Crystal; Case; Theory; Mo 3d5/2 binding energy (referenced to the Fermi level, calibrated to one measured line) [eV]; Binding energy offset of the molybdenum 3d5/2 photoemission peak from the substrate's own peak [eV]
Mo(110)-(2×1) with 0.5 ML of O in threefold hollow sites; "surface Mo atom (bonded to 2 O and 10 Mo, and to N of the adsorbate; 0.9 Å below the adsorbate-free surface's top heavy atom) beside adsorbed atomic N, coverage 0.89 per nm²"; PBEsol ΔSCF on r2SCAN+rVV10 geometries; 228.50; 0.61